Calculated properties

According to LAK ΔSCF on r2SCAN geometries, a Ga atom (neighbours O at 1.80, 1.85, 1.85 and 1.85 Å; nearest metal Zn at 2.90 Å) in amorphous mixed oxide of indium, gallium and zinc in the atomic proportions 1:1:4 (pristine, quenched model 1) (remark: not checked against measurements; a learned potential made the glass) has a core-level Ga 2p binding-energy shift (relative to its element's mean in the defect-free film) of -0.10 eV.
At the HISS level, a W_i center in 4H-silicon carbide (net magnetization 1 μB (q = +3), 0 μB (q = +2)) (remark: this method missed its lab check) shows a transition level above valence band (+3/+2) of 0.85 eV and a transition level below conduction band (+3/+2) of 2.83 eV.
At the harmonic transition-state theory on rev-vdW-DF2 level, the reaction CH3C(CH2)O* → CH3CO* + CH2* on Mo(110) (remark: this method missed its lab check on barriers) shows a log10 of the forward rate constant in s⁻¹ (200 °C) of 6.4, a log10 of the forward rate constant in s⁻¹ (300 °C) of 7.6, a log10 of the forward rate constant in s⁻¹ (400 °C) of 8.4 and a log10 of the backward rate constant in s⁻¹ (300 °C, per site at unit coverages) of 3.5.
At the r2SCAN-D4/SMD//B3LYP-D4 level, the aqueous cleavage of the Ge-O bond of Ge(OH)3-OH by HF with H3O⁺ (3 further explicit waters, etchant at 1 mol/L, its parts already together, associative path) (remark: this method missed its lab check; the change with temperature is unreliable) shows a log10 of the Eyring rate per bond in s⁻¹ (80 °C, 1 mol/L of preassociated etchant) of 6.8.